{"compound": "tiemannite (mercury selenide)", "system": "(110) surface, thickness t = 11.1 Å", "method": "PBEsol", "valence band maximum below the vacuum level [eV]": 5.33, "experimental value": "HgSe (F-43m): ionisation energy = 5.8 eV (photoelectric threshold)"}
{"compound": "TeO2", "system": "(001) film, about 9 Å thick", "method": "PW91", "valence band maximum below the vacuum level [eV]": 5.32}
{"compound": "α-cristobalite GeO2", "space_group": "P41212", "system": "(001) surface, 9.0 Å film", "method": "PBE", "valence band maximum below the vacuum level [eV]": 8.06}
{"compound": "indium monoselenide", "space_group": "No. 58", "system": "(001) surface, thickness t = 4.1 Å", "method": "HSE06@PBE", "valence band maximum below the vacuum level [eV]": 5.70}
{"compound": "2H-WTe2", "space_group": "P63/mmc", "system": "sheet, 2 layers", "method": "r²SCAN+rVV10", "valence band maximum below the vacuum level [eV]": 4.86}
{"compound": "scheelite-type zirconium germanate", "system": "(001) surface, thickness t = 7.9 Å", "method": "WC", "valence band maximum below the vacuum level [eV]": 7.31}
{"compound": "VTaO5", "space_group": "No. 11", "system": "(010) surface, thickness t = 7.4 Å", "method": "PBEsol", "valence band maximum below the vacuum level [eV]": 6.63}
{"compound": "Ga2O3", "system": "(100) film, about 12 Å thick, with In for the outermost Ga", "method": "PBEsol", "valence band maximum below the vacuum level [eV]": 6.73}